At the r²SCAN+rVV10 level, ZrGe2 (001) [Cmcm]/CaGa4O7 (110) [C2/c] shows a shortest distance across the interface of 2.02 angstrom and a dipole potential step across the interface of 0.314 eV.
According to r²SCAN+rVV10, ScGe (111) [Cmcm]/SnSe (010) [Cmcm] has a shortest distance across the interface of 2.80 angstrom and a dipole potential step across the interface of 0.288 eV.
According to r²SCAN+rVV10, Cr2AlC (10-10) [P63/mmc]/CdZnTe2 (100) [P-4m2] [zincblende (110)] has a shortest distance across the interface of 2.37 angstrom and a dipole potential step across the interface of 0.0538 eV.
At the r²SCAN+rVV10 level, P63/mmc Hf(10-11) on Amm2 BaTiO3(010) shows a shortest distance across the interface of 2.07 angstrom and a dipole potential step across the interface of 0.471 eV.
At the r²SCAN+rVV10 level, Pnma Cr3C(010) on F-43m AlAs(110) shows a shortest distance across the interface of 2.29 angstrom and a dipole potential step across the interface of 0.314 eV.
According to r²SCAN+rVV10, Fm-3m Pd(100) on Pmc21 AlInN2(010) [wurtzite (10-10)] has a shortest distance across the interface of 2.06 angstrom and a dipole potential step across the interface of 0.479 eV.
According to r²SCAN+rVV10, P42/mnm RuO2(110) on P-3m1 Ge2Sb2Te5(0001) has a shortest distance across the interface of 2.37 angstrom and a dipole potential step across the interface of 0.818 eV.
At the r²SCAN+rVV10 level, Co2MnAl (100) [Fm-3m]/Ca2PI (10-14) [R-3m] shows a shortest distance across the interface of 2.30 angstrom and a dipole potential step across the interface of 1.79 eV.
At the r²SCAN+rVV10 level, Co2AlSi2 (01-11) [P-3m1]/InGaSb2 (100) [P-4m2] [zincblende (110)] shows a shortest distance across the interface of 2.24 angstrom and a dipole potential step across the interface of 0.0802 eV.
According to r²SCAN+rVV10, I4/mmm MoSi2(001) on Imma SiB3(100), fit 2 has a shortest distance across the interface of 2.03 angstrom and a dipole potential step across the interface of -0.682 eV.
According to r²SCAN+rVV10, R32 Ni3S2(10-11) on Pmna PdP2O6(010), fit 2 has a shortest distance across the interface of 1.95 angstrom.
At the r²SCAN+rVV10 level, Cu3PSe4 (010) [Pmn21]/Si (111) [Fd-3m] shows a shortest distance across the interface of 2.27 angstrom.